| compound | space group | theory | result |
|---|---|---|---|
| Sc$_4$MgRh$_5$ | P4/mmm, tetragonal | r2SCAN meta-GGA | imaginary part of the dielectric constant due to interband transitions at 3 eV 7.3; imaginary part of the dielectric constant due to interband transitions at 5 eV 13 |
| Mg$_{14}$MnZn | Amm2, orthorhombic | r2SCAN meta-GGA | volume per atom 21.3 Å³/atom |
| Sr$_7$H$_{12}$Cl$_2$ | P-6, hexagonal | r2SCAN meta-GGA | 1s orbital population per H atom (occupied states) 1.6; occupied H 1s band centre relative to the VBM -0.87 eV; 3p orbital population per Cl atom (occupied states) 5.8; occupied Cl 3p band centre relative to the VBM -3.23 eV |
| Gd$_2$Pd$_2$Cd | P4/mbm, tetragonal | r2SCAN meta-GGA | elastic modulus c$_{11}$ 116 GPa; elastic modulus c$_{12}$ 67.3 GPa; elastic modulus c$_{13}$ 72.6 GPa; elastic modulus c$_{33}$ 109 GPa; elastic modulus c$_{44}$ 36.1 GPa; elastic modulus c$_{66}$ 37.4 GPa |
| Hf3TiSb2 | Immm | r2SCAN meta-GGA | intraband plasma frequency 2.44 eV; Fermi velocity v$_F$ (rms) 3.75 ×10⁵ m/s; interconnect figure of merit ρλ 33.6 ×10⁻¹⁶ Ω m²; minimum unscreened plasma frequency 2.36 eV; largest principal plasma frequency 2.49 eV; resistivity scaling figure of merit ρλ for the best axis 32.1 ×10⁻¹⁶ Ω m² |
| M'-lutetium orthotantalate | P2/c, monoclinic | r2SCAN meta-GGA | 2p orbital population per O atom (occupied states) 4.9; occupied O 2p band centre relative to the VBM -2.23 eV |
| BaLa3Cr3TiO12 | Pmmm | r2SCAN+U | m$_e$* 3.80 m_e |
| Tl$_2$GeI$_2$Cl$_2$ | I4/mmm, tetragonal | r2SCAN + SOC | valence-band spin splitting Δ$_v$ 0.00 meV; k-linear spin-splitting coefficient of the valence band 0.00 eV Å; CB spin splitting 0.00 meV; spin-splitting strength α in the conduction band 0.00 eV Å |